With r²SCAN, we obtain for Ru5PdAl6 (Immm) a mean Ru Bader volume of 22.0 Å^3, a mean Pd Bader volume of 19.7 Å^3 and a mean Al Bader volume of 5.1 Å^3.